Calculated properties

transition-state theory on optB88-vdW//r²SCAN+rVV10 gives the reaction O-H* + InMe3 → O-InMe2* + CH4 (InMe3 = trimethylindium) at a full inhibitor layer of butanethiol (bound by BuSH + OH* → C4H9S* + H2O; 3.3 per nm²) on OH-terminated amorphous HfO₂ (6.7 OH nm⁻²) (1.19 nm² cell, gas at 10 Pa) (remark: not checked against measurements; one patch of a glass that a learned potential made; with estimated vibrations) a log10 of the net rate per site in s⁻¹, ignoring competing reactions (150 °C) of 1.8, a log10 of the net rate per site in s⁻¹, ignoring competing reactions (250 °C) of 1.1 and a log10 of the net rate per site in s⁻¹, ignoring competing reactions (350 °C) of 0.6.
transition-state theory on rev-vdW-DF2//r²SCAN+rVV10 gives the reaction Ru(tmm)(CO)3 → Ru(tmm)(CO)2* + CO* (Ru(tmm)(CO)3 = tricarbonyl(trimethylenemethane)ruthenium) at a full inhibitor layer of butanoic acid (bound by nPrCOOH → C4H7O2* + ½ H2; 6.1 per nm²), less one molecule per cell, on clean (111) surface of copper (1.48 nm² cell, gas at 10 Pa) (remark: not checked against measurements; an unconfirmed saddle; the inhibitors move aside, over an unknown barrier; the product can fall back, so it assumes a further step that takes 1 s; with estimated vibrations) a log10 of the net rate per site in s⁻¹, ignoring competing reactions (150 °C) of -38.8, a log10 of the net rate per site in s⁻¹, ignoring competing reactions (250 °C) of -33.9 and a log10 of the net rate per site in s⁻¹, ignoring competing reactions (350 °C) of -30.6.
transition-state theory on rev-vdW-DF2//r²SCAN+rVV10 predicts that the reaction [C2H6N]* + HfI4 → I* + [C2H6N]HfI3 at a full inhibitor layer of bis(dimethylamino)dimethylsilane (bound by SiMe2(NMe2)2 → SiC4H12N* + C2H6N*; 1.3 per nm²) on clean (110) surface of tungsten (1.48 nm² cell, gas at 10 Pa) (remark: not checked against measurements; an unconfirmed saddle; with estimated vibrations) has a log10 of the net rate per site in s⁻¹, ignoring competing reactions (250 °C) of -5.3 and a log10 of the net rate per site in s⁻¹, ignoring competing reactions (350 °C) of -4.7.
transition-state theory on optB88-vdW//r²SCAN+rVV10 gives the reaction O-H* + Ir(MeCp)(chd) → O-Ir(chd)* + MeCpH (Ir(MeCp)(chd) = (1,3-cyclohexadiene)(methylcyclopentadienyl)iridium) at a full inhibitor layer of (dimethylamino)trimethylsilane (bound by SiMe3(NMe2) + H* → SiC3H9* + C2H7N; 2.8 per nm²), less one molecule per cell, on amorphous SiO2 with 4.1 OH per nm² (1.45 nm² cell, gas at 10 Pa) (remark: not checked against measurements; one patch of a glass that a learned potential made; the slab has a lower form; with estimated vibrations) a log10 of the net rate per site in s⁻¹, ignoring competing reactions (150 °C) of -11.2, a log10 of the net rate per site in s⁻¹, ignoring competing reactions (250 °C) of -9.2 and a log10 of the net rate per site in s⁻¹, ignoring competing reactions (350 °C) of -7.9.